We ran PBE+D3(BJ) on a Fe substitutional on Mo in ordered W0.5Mo0.5Se2 (P-6m2) (-1.6% (0001) epitaxial strain, dopant fraction 1/4) and found that its total magnetization of the cell is 2 Bohr magnetons and its max. atomic spin moment ms is 1.877 Bohr magnetons.